Computed values

harmonic transition-state theory on RPBE//rev-vdW-DF2 gives the reaction cyclo[C(CH3)CHC(CH3)OSiO]* → SiOC(CH3)(CHC(CH3)(O))* on Rh(111) a base-10 logarithm of the forward reaction rate constant in s⁻¹ at 200 °C of -1.6, a base-10 logarithm of the forward reaction rate constant in s⁻¹ at 300 °C of 0.5, a base-10 logarithm of the forward reaction rate constant in s⁻¹ at 400 °C of 2.0 and a log10 of the reverse rate constant in s⁻¹ at 300 °C of 10.4.